Simulation summary

| formula | case | method | remark | XPS chemical shift of Ti 2p3/2 from the substrate component [eV] |
|---|---|---|---|---|
| clean C54-TiSi2(001) slab | surface Ti atom (bonded to H and 7 Si, and to C and Al of the adsorbate; 0.1 Å above the adsorbate-free surface's top heavy atom) beside intact adsorbed AlMe2Cl, surface concentration Γ = 0.64 nm⁻² | RPBE ΔSCF on r2SCAN+rVV10 geometries | its lab check passed, but had no case like this; the thin slab distorts; the surface is metastable, as it has a lower form; at best metastable, as a reacted form is lower | 0.65 |